Within r²SCAN+U, Cu2Sr4O7 (#14) is found to have a formation energy of -2.22 eV per atom. Within DFT-HSE06, GaIn2Mg3As3Se3 (#156) is found to have a formation energy of -0.85 eV per atom. Within DFT-r2SCAN, Rh4InY3O12 (#26) is found to have a formation energy of -2.16 eV per atom. Bi4BaRb3O12 (#123) was studied in r²SCAN+rVV10, where its formation energy equals -1.52 eV per atom. ScSbTe3 (#70) was studied in DFT-HSE06, where its formation energy equals -0.75 eV per atom. SnHfTe3 (#70) was studied in DFT-r2SCAN, where its formation energy equals -0.66 eV per atom. Within PBE0, LuZn3Hf3F21 (P4212) is found to have a formation energy of -3.54 eV per atom. Within r²SCAN+rVV10, In7As5S3 (#160) is found to have a formation energy of -0.46 eV per atom. Within DFT-HSE06, MgBi2O2F4 (#61) is found to have a formation energy of -2.41 eV per atom. WCs2OF6 (#8) was studied in DFT-HSE06, where its formation energy equals -2.82 eV per atom. Within DFT-r2SCAN, EuTa2WS6 (Amm2) is found to have a formation energy of -1.35 eV per atom. Within HSE06+D3, AuMgCuSiTe4 (#82) is found to have a formation energy of -0.28 eV per atom.